Calculations on hexagonal Sr₄Pt₂AuZn intermetallic [P6̄m2] with BLYP yield a calculated band-gap energy of 0.00 eV.